{"compound": "zinc-blende CdS", "space_group": "F-43m", "method": "r2SCAN shifted to the HSE06 gap", "direct absorption at 589 nm [per μm]": 0.00, "efficiency of an ideal solar cell 0.5 μm thick by direct absorption [%]": 19.7}
{"compound": "CoBiS", "space_group": "P213, #198", "method": "r2SCAN shifted to the HSE06 gap", "direct absorption at 589 nm [per μm]": 57, "efficiency of an ideal solar cell 0.5 μm thick by direct absorption [%]": 27.0}